Computed values

compound & symmetry & theory & net spin moment [μB/atom] \\
\hline
Ba4Nb2O9 & P63/m & r2SCANh & 0.00 \\
Na3Si3N5 & P-1, #2 & DFT-r2SCAN & 0.00 \\